Simulation summary

Within PBEsol, Al6NP4As [P3m1] is found to have a lowest zone-centre optic mode frequency (negative when imaginary) of 54.32 cm^-1.
Within HSE06, Ca₂Rh₂Hg [Immm] (in the Ca₂Rh₂Zn lattice) is found to have a lowest zone-centre optic mode frequency (negative when imaginary) of 75.98 cm^-1.
Within HSE06, PdNi₂Ga [P4/mmm] (remark: doubtful: it relaxed to a cell whose proportions differ from the given one's by over 8%) is found to have a lowest zone-centre optic mode frequency (negative when imaginary) of 112.6 cm^-1.
Within PET-OMat-S+D3(BJ) (machine-learned potential), ZnPbP2 [I-42d] is found to have a lowest zone-centre optic mode frequency (negative when imaginary) of 56.15 cm^-1.
Within HSE06, IrNiCu [I4mm] (P = 10 GPa) is found to have a lowest zone-centre optic mode frequency (negative when imaginary) of 145.3 cm^-1.
MgYZn2In [I-4m2] was studied in r2SCAN, where its lowest zone-centre optic mode frequency (negative when imaginary) equals 92.69 cm^-1.
Within PBEsol, Al₈P₄As₃Sb [P3m1] (-1.5% [11-20] uniaxial strain) is found to have a lowest zone-centre optic mode frequency (negative when imaginary) of 32.46 cm^-1.
Within r2SCAN, Zn2Pb3Te5 [I-4m2] is found to have a lowest zone-centre optic mode frequency (negative when imaginary) of -26.24 cm^-1.
Within HSE06, TiNbCoSi₂ [I-4m2] (P = 7.5 GPa) is found to have a lowest zone-centre optic mode frequency (negative when imaginary) of 120.1 cm^-1.
Ni2GeO4 [Fd-3m] (at 12 GPa) was studied in HSE12s, where its lowest zone-centre optic mode frequency (negative when imaginary) equals 180.0 cm^-1.
TiRh5 [Cmmm] (+2% uniaxial strain along [001]) was studied in HSE06, where its lowest zone-centre optic mode frequency (negative when imaginary) equals 123.0 cm^-1.
Within PBEsol, LuMoO4Cl [P-1] (+2% biaxial strain in the (001) plane, other dimensions held) is found to have a lowest zone-centre optic mode frequency (negative when imaginary) of 62.56 cm^-1, a mean high-frequency relative permittivity of 3.805 and a polarization-averaged long-wavelength refractive index of 1.951.
Zn₃SbI₃ [Pm] was studied in r2SCAN, where its lowest zone-centre optic mode frequency (negative when imaginary) equals 33.60 cm^-1, its mean high-frequency relative permittivity equals 5.692 and its polarization-averaged long-wavelength refractive index equals 2.386.
Y3Al2InN6 [C2/m] was studied in PET-MAD-S 1.6 (machine-learned potential), where its lowest zone-centre optic mode frequency (negative when imaginary) equals -328.2 cm^-1.
AlNbO₄ [I4₁md] (sheared by +1.5% between the [001] and [100] axes) was studied in r2SCAN, where its lowest zone-centre optic mode frequency (negative when imaginary) equals 76.84 cm^-1.
Within PBEsol, MgInCu [P4/nmm] is found to have a lowest zone-centre optic mode frequency (negative when imaginary) of 34.04 cm^-1.
Sc₆WO₁₂ [R-3] (sheared by +5.4% between the [1-100] and [0001] axes) was studied in r2SCAN, where its lowest zone-centre optic mode frequency (negative when imaginary) equals 126.2 cm^-1.
Within HSE06, MnCo [Pmma] is found to have a lowest zone-centre optic mode frequency (negative when imaginary) of 161.5 cm^-1.
Within PBEsol, CdMg₄S₄Se [I-4m2] (ε_biax = -1.5% in the (110) plane) is found to have a lowest zone-centre optic mode frequency (negative when imaginary) of 49.71 cm^-1, a mean high-frequency relative permittivity of 4.635 and a polarization-averaged long-wavelength refractive index of 2.153.
Within r2SCAN, ScPdNi₄ [F-43m] is found to have a lowest zone-centre optic mode frequency (negative when imaginary) of 128.9 cm^-1.
Within PBEsol, antiperovskite Ca3SnO [Pm-3m] (+1.5% biaxial strain in the (111) plane) is found to have a lowest zone-centre optic mode frequency (negative when imaginary) of 105.8 cm^-1.
NbCr2C2N [Amm2] (on the lattice of NbW2C2N) was studied in HSE06, where its lowest zone-centre optic mode frequency (negative when imaginary) equals 134.4 cm^-1.
CaLaAuIn [F-43m] was studied in MACE-MPA-0 (machine-learned potential), where its lowest zone-centre optic mode frequency (negative when imaginary) equals 30.78 cm^-1.
Within r2SCAN, CdSiTeO₆ [P312] is found to have a lowest zone-centre optic mode frequency (negative when imaginary) of 134.2 cm^-1.
YNiSb [P6₃/mmc] (in the YNiAs lattice) was studied in r2SCAN, where its lowest zone-centre optic mode frequency (negative when imaginary) equals -91.89 cm^-1.
BaScAu₂Ga₂ [P-3m1] was studied in PBEsol, where its lowest zone-centre optic mode frequency (negative when imaginary) equals 57.35 cm^-1.
Co₃Si [P6₃/mmc] was studied in r2SCAN, where its lowest zone-centre optic mode frequency (negative when imaginary) equals 49.58 cm^-1.
Within HSE06, NaLiSrBr4 [Cm] (at 2 GPa) is found to have a lowest zone-centre optic mode frequency (negative when imaginary) of 24.15 cm^-1.
Within PET-MAD-S 1.6 (machine-learned potential), MgCd2HgSe4 [I-42m] is found to have a lowest zone-centre optic mode frequency (negative when imaginary) of 34.24 cm^-1.
CaAl2C2 [P-3m1] (at 2 GPa) was studied in r2SCAN, where its lowest zone-centre optic mode frequency (negative when imaginary) equals 207.7 cm^-1, its mean κ_lat (T = 300 K) equals 32.71 W/m·K, its lattice thermal conductivity perpendicular to the c axis at 300 K equals 38.13 W/m·K, its c-axis component of the lattice thermal conductivity tensor at 300 K equals 21.87 W/m·K and its directionally averaged lattice thermal conductivity at 300 K without isotope scattering equals 33.75 W/m·K.
Within MACE-MPA-0 (machine-learned potential), Zr5Hg [P4/mmm] is found to have a lowest zone-centre optic mode frequency (negative when imaginary) of 52.93 cm^-1.
Within HSE06, WAlS₄ [Cmmm] (sheared by +3.6% between the [100] and [001] axes) is found to have a lowest zone-centre optic mode frequency (negative when imaginary) of -221.9 cm^-1.